Calculated properties

r2SCAN+rVV10 run on Rb2PdTe2 in #71 finished: calculated smallest direct gap = 1.388 eV
HSE06 run on W3Se2Te4 in #187, uniaxially strained by -2.4% along [0001], zero transverse strain finished: calculated smallest direct gap = 0.614 eV
DD-RSH-CAM run on BeZnS2 in #160, under biaxial strain of -1.6% in the (0001) plane finished: calculated smallest direct gap = 5.030 eV
HSE06 run on Ga7P3As2Sb2 in R3m, +1.2% shear strain between [11-20] and [0001] finished: calculated smallest direct gap = 0.312 eV, energy relative to the unstrained cell = 0.430 meV/atom, shear stress = 0.489 GPa
WC run on KRbCdSnCl6 in #146 finished: calculated smallest direct gap = 2.643 eV
HSE06 run on Mg4HfSiO8 in #216 finished: calculated smallest direct gap = 6.186 eV
DD-r2SCANH run on LuInN2 in #141 finished: calculated smallest direct gap = 2.232 eV
mBJ run on B7NP6 in #119, uniaxial [001] strain of -3.6% finished: calculated smallest direct gap = 1.169 eV